Computed values

With HSE, we obtain for triclinic Rb(O₂)F₂ (space group P-1, No. 2) a calculated smallest direct band-gap energy E_g,dir of 2.36 eV.